DFT results

With r2SCAN with semicore states, we obtain for an O atom (bonded to 1 In, 1 Ga and 1 Zn at 1.86 to 2.09 Å) in a-InGaZnO₄ at a low density of 4.75 g/cm³ (defect-free, melt-quenched sample 8) (remark: such values missed their lab check; a learned potential made the glass) a quadrupole coupling C_Q of ¹⁷O of 5.12 MHz.